DFT results

DFT-r2SCAN predicts that hexagonal nickel molybdenum nitride NiMoN2 in P63/mmc has an average volume per atom of 9.4 Å^3/atom. r²SCAN+D4 gives monoclinic H2Cl2O5 in Cm an E_form of -0.24 eV per atom.